Crystal & Space group & Method & Mass per unit volume [g/cm³] & Cohesive energy (E$_{coh}$) [eV/atom] & lab value \\
\hline
orthorhombic Br1 F5 & Cmc2$_1$ & r2SCAN+rVV10 & 3.39 & 2.02 & density = 3.09 g/cm³ (212 K) \\